Within HSE06 on r2SCAN geometries, an O atom (bonded to 2 In and 1 Zn; 3.23 Å from the defect) at an O vacancy holding one H (charge +1; as H on metal; the missing O was bonded to 3 In and 1 Ga; nearest metals Ga at 1.9 Å, In at 2.5 Å, In at 2.5 Å, In at 2.6 Å and Ga at 3.3 Å) in low-density amorphous InGaZnO4 (5.53 g/cm³) (remark: such values missed their lab check; a learned potential made the glass) is found to have a ¹⁷O quadrupolar coupling constant C_Q of 5.08 MHz.